Sc8Te (P-62m) was studied in r2SCAN meta-GGA, where its mean linear thermal expansion (100 K) equals 7.8 ppm/K, its mean linear thermal expansion (200 K) equals 10.7 ppm/K, its mean linear thermal expansion (300 K) equals 11.4 ppm/K, its mean linear thermal expansion (400 K) equals 11.8 ppm/K, its mean linear thermal expansion (500 K) equals 11.9 ppm/K and its mean linear thermal expansion (700 K) equals 12.2 ppm/K.
Ca2CuO3 (Immm) was studied in r2SCAN meta-GGA, where its mean linear thermal expansion (100 K) equals 5.5 ppm/K, its mean linear thermal expansion (200 K) equals 10.6 ppm/K, its mean linear thermal expansion (300 K) equals 12.6 ppm/K, its mean linear thermal expansion (400 K) equals 13.5 ppm/K, its mean linear thermal expansion (500 K) equals 13.9 ppm/K and its mean linear thermal expansion (700 K) equals 14.4 ppm/K.